Calculated properties

Within rev-vdW-DF2, an adsorbed platinum cluster of 2 atoms on single-layer MoS$_{2}$ (unreacted with the surface) (remark: the same calculation in r2SCAN+rVV10 missed its lab check) is found to have an energy of the heaped or upright form less the flat-lying form of 0.67 eV.